Computed values

| Crystal | Symmetry | Method | N(E_F) with SOC [per eV per atom] |
|---|---|---|---|
| La2Rh4AuSn3 | P-4m2, #115 | DFT-r2SCAN | 0.51 |